Within r2SCAN+rVV10, the band of the Si-C stretch of CH3 bonded to Si (one mode per cell) at the reacting site after the step O-H* + HfCl4 → O-HfCl3* + HCl on α-cristobalite SiO2(101) with 2.4 OSiMe3 and 2.4 OH per nm² (1.6 nm² cell) (remark: not checked against measurements; one of several forms of this termination; the product may have lower forms; less sure, as it couples to atoms that were held) is found to have an infrared intensity (per cell, field normal to the surface) of 0.1 km/mol.
The band of the antisymmetric Si-C stretch of CH3 bonded to Si (mixed with the Al-O stretch of OH bonded to two Al; rock of CH3 bonded to Si; 2 modes per cell) at the reacting site after the step O-H* + SiMe3(NMe2) → O-SiMe3* + HNMe2 on hydroxylated α-Al2O3(0001) with a bridging OH density of 15.3 nm⁻² (simulation cell of 1.4 nm²) was studied in r2SCAN+rVV10 (remark: not checked against measurements; the product may have lower forms), where its infrared intensity (per cell, field normal to the surface) equals 19 km/mol.
Within PBEsol, the band of the Si-N stretch of NH2 bonded to Si (mixed with the motion of the slab's own bonds; the higher in wavenumber of 2 such; one mode per cell) at the reacting site after the step N-H* + HfCl4 → N-HfCl3* + HCl on a-Si3N4 surface model with NH2 and NH terminations (areal densities of 4.3 and 4.3 nm⁻², respectively) (simulation cell of 1.2 nm²) (remark: not checked against measurements; one small patch, and a learned potential made the glass; the product may have lower forms) is found to have an infrared intensity (per cell, field normal to the surface) of 6.6 km/mol.
Within r2SCAN+rVV10, the band of the umbrella of CH3 bonded to Al (one mode per cell) at the reacting site after the step AlMe2(OiPr) → AlMe(OiPr)* + Me* on pristine Ru(0001) (simulation cell of 1.0 nm²) (remark: not checked against measurements; the product may have lower forms) is found to have an infrared intensity (per cell, field normal to the surface) of 5.2 km/mol.
Within r2SCAN+rVV10, the band of the bend of OH bonded to two Hf (the 4th highest in wavenumber of 4 such; one mode per cell) at the reacting site before the step O-H* + O-MoO2Cl* → (O)2MoO2* + HCl (earlier: MoO2Cl2 binds at O-H and loses Cl as HCl) on hydroxyl-terminated monoclinic HfO2(-111) with 2.3 terminal and 2.3 bridged OH per nm² (simulation cell of 1.3 nm²) (remark: not checked against measurements; other bonds also changed, which the equation doesn't show; less sure, as it couples to atoms that were held) is found to have an infrared intensity (per cell, field normal to the surface) of 11 km/mol.
Within PBEsol, the band of the Ge-N stretch of NH2 bonded to Ge (mixed with the wag of NH2 bonded to Ge; one mode per cell) at the reacting site after the step NH3(g) → NH2* + H* (at the two atoms of one dimer (bare Ge and bare Ge)) on otherwise H-covered Si(001)-2×1 (2.4 nm² cell) (remark: not checked against measurements; the product may have lower forms; rough, from few k-points) is found to have an infrared intensity (per cell, summed over both in-plane directions) of 61 km/mol.
The band of the C-H stretch of CH3 bonded to N (the higher in wavenumber of 2 such; 2 modes per cell) at the reacting site before the step NMe2* → MeN=CH2* + H* (earlier: NMe2 is adsorbed alone) on bare Mo(110) (1.1 nm² cell) was studied in PBEsol (remark: not checked against measurements), where its infrared intensity (per cell, field normal to the surface) equals 48 km/mol.
Within PBEsol, the band of the O-H stretch of OH bonded to In and Zr (mixed with the O-H stretch of OH bonded to Ga; one mode per cell) at the reacting site after the step O-ZrCl3* + H2O → O-ZrCl2(OH)* + HCl (earlier: ZrCl4 binds at O-H and loses Cl as HCl) on OH-terminated amorphous InGaZnO4 (6.9 OH nm⁻²) (simulation cell of 1.2 nm²) (remark: not checked against measurements; one small patch, and a learned potential made the glass; other bonds also changed, which the equation doesn't show; the product may have lower forms) is found to have an infrared intensity (per cell, field normal to the surface) of 0.0 km/mol.
The band of the bend of CH bonded to two C and Ir (the 5th highest in wavenumber of 5 such; 3 modes per cell) at the reacting site before the step C5H5* + H* → CpH (earlier: CpH dissociates at a bond to H) on bare Ir(111) (1.0 nm² cell) was studied in r2SCAN+rVV10 (remark: not checked against measurements), where its infrared intensity (per cell, field normal to the surface) equals 20 km/mol.
Within rev-vdW-DF2, the band of the O-H stretch of weakly hydrogen-bonded OH bonded to Ga (one mode per cell) at the reacting site after the step H2O(g) → OH* + H* (at two bonded surface atoms (bare Ga and bare N)) on bare GaN(10-10) (simulation cell of 1.3 nm²) (remark: not checked against measurements; the product may have lower forms) is found to have an infrared intensity (per cell, field normal to the surface) of 0.9 km/mol.